Task: estimate the HSE06 result for a vacancy of Al next to a vacancy of N in wurtzite AlN in P63mc (charge -1, spin 1/2, about Cs symmetry).
Answer: total spin population on the Al atoms 0.73 electrons and total spin population on the N atoms 0.27 electrons

Task: estimate the DD-PBE0 on HSE06 geometries result for C on O's site in α-Al2O3 in R-3c (charge 0, spin 1, about C2 symmetry).
Answer: total spin population on the Al atoms 0.20 electrons, total spin population on the C atoms 1.45 electrons and total spin population on the O atoms 0.35 electrons